Q: What does r2SCAN+rVV10 give for InSeCl [R3m]?
A: The total magnetic moment per atom is 0.00 Bohr magnetons per atom.

Q: What does PBE give for ZnCuCsTe₂ [I4̄m2]?
A: The total magnetic moment per atom is 0.00 Bohr magnetons per atom.

Q: What does r2SCAN+D4 give for PtLi₂S₂ [C2/m]?
A: The total magnetic moment per atom is 0.00 Bohr magnetons per atom.

Q: What does r²SCAN give for Al₃V₇ [Cm]?
A: The total magnetic moment per atom is 0.00 Bohr magnetons per atom.

Q: What does r2SCAN+rVV10 give for KRuO4F [R3]?
A: The total magnetic moment per atom is 0.00 Bohr magnetons per atom.

Task: estimate the r2SCAN+U result for MnLi₂TeO₆ [R3].
Answer: total magnetic moment per atom 0.00 Bohr magnetons per atom

Q: What does HSEsol give for InAgCs₂Br₆ [P4/mmm]?
A: The total magnetic moment per atom is 0.00 Bohr magnetons per atom.

Q: What does r2SCAN+rVV10 give for Ir3SbS7 [R3]?
A: The total magnetic moment per atom is 0.00 Bohr magnetons per atom.